Simulation summary

Crystal & Space group & Case & Theory & Remark & Result & lab value \\
\hline
α-silver antimony sulfide & C2/c & uniaxial strain ∥ [001]: -1.5% & PBE0@PBE & - & calculated bandgap energy 2.83 eV & unstrained AgSbS2 (miargyrite, C2/c): band gap = 1.7 eV \\
GdRhC2 & P41 & - & PBE+U & - & maximum spin magnetic moment on a single atom 6.890 μB & - \\
technetium mononitride & F-43m & - & TPSS & doubtful: it includes the strain energy of another functional's geometry & ΔE relative to the NiAs-type structure 120.3 meV per atom & - \\
Cu2CoF6 & P-3m1 & - & PBE+U & - & unit-cell parameter a 9.240 Å; lattice parameter c 4.444 Å & - \\
fluorite-type cobalt disilicide & - & +1% (001) biaxial strain & DFT (PBE) & - & DOS within ~0.2 eV of EF 0.344 states/eV per atom; mean Fermi speed 7.430 10⁵ m/s & - \\
MnNiTi2O6 & R3 & - & vdW-DF2 & not the ground state & maximum spin magnetic moment on a single atom 4.232 μB & - \\
SrSc2NbO6 & R32 & - & DFT (PBEsol) & - & V/N 12.6 Å3/atom & - \\
BaCu2PBr & I4mm & - & PET-OMAD-S (machine-learned potential) & - & V/N 22.5 Å3/atom & - \\